Simulation summary

According to r2SCAN+rVV10, a freestanding (100)-oriented Hf$_{0.5}$Zr$_{0.5}$O$_{2}$ thin film 2 cation layers thick, cut from the ferroelectric orthorhombic Pca2_1 phase (polarized along c, alternating planes of hafnium and zirconium, 2 oxygen per 26 Å² of each face exchanged for 2 fluorine apiece) (remark: not checked against measurements; the k-mesh can miss a band edge) has a χ (bulk CBM, P⁺ surface) of 5.19 eV and an electron affinity from the bulk CBM at the negative polar surface of 5.13 eV.
At the one-shot HSE06 on r2SCAN+rVV10 orbitals and geometries level, a free-standing (001)-oriented anatase TiO$_{2}$ film (I41/amd, 6 cation layers thick) (2×2 supercell, 3 NH$_{3}$ adsorbed on each surface per 57 Å² cell) (remark: not checked against measurements; sensitive to the arrangement of H; one-shot gaps come out too wide in this compound; the k-mesh can miss a band edge) shows an EA (higher-vacuum-level surface) of 2.15 eV, a lower-vacuum-level-side electron affinity of 1.58 eV and a theoretical band gap (counting any surface states) of 3.77 eV.
At the r2SCAN+rVV10 level, a free-standing (100) film of 3 cation layers cut from antipolar orthorhombic (Pbca) HfO2 (indexed on a 10.0 × 5.2 × 5.0 Å cell, bare) (remark: not checked against measurements; it may have no barrier to the lower form; only metastable; the k-mesh can miss a band edge) shows a bulk-based electron affinity of the surface with the higher vacuum level of 3.17 eV and an electron affinity χ of the lower-E$_{vac}$ face, referenced to the bulk conduction band minimum of 2.92 eV.
According to one-shot HSE06 on r2SCAN+rVV10 orbitals and geometries, a freestanding (110)-oriented ZrO$_{2}$ thin film 8 cation layers thick, cut from the ferroelectric orthorhombic Pca2_1 phase (polar axis [001], H$_{2}$O-covered surfaces (2 H$_{2}$O/37 Å² each)) (remark: not checked against measurements; sensitive to the arrangement of H; the k-mesh can miss a band edge) has an electron affinity E$_{vac}$ − E$_{C}$ (bulk E$_{C}$, avg. of both faces) of 1.81 eV.